| formula | case | functional | remark | result |
|---|---|---|---|---|
| substitutional Ga at a top-layer Si site of the Si/Ti-terminated Ti<sub>5</sub>Si<sub>3</sub>(0001) surface | - | rev-vdW-DF2 | - | z(Ga) − z(top atoms of clean surface) 0.22 Å; shift of Ga from its lattice site 0.23 Å; shortest Ga–Ti distance 2.62 Å; net Bader charge of Ga -1.06 e; largest shift in a host atom's position 0.11 Å |
| O vacancy in the vicinity of the a-SiO<sub>2</sub>/a-Y<sub>2</sub>O<sub>3</sub> interface | 1.3 Å into the amorphous Y2O3 from interface 1, total charge 0, reaction: among the atoms of the O vacancy + H2, a step that breaks Y-O, Y-H, Y-O and Y-H and forms Y-H, Y-O, Y-H and Y-H | HSE06 + transition-state theory with a kT/h prefactor | one path at one site in one model; a more direct path may be much lower; an end point may not be fully relaxed; more than one step, with one saddle converged; the path dips below its end; not checked against measurements | log10 of the ZPE-corrected reverse rate constant in s⁻¹ at 125 °C -2.9; log10 of the ZPE-corrected reverse rate constant in s⁻¹ at 400 °C 3.8 |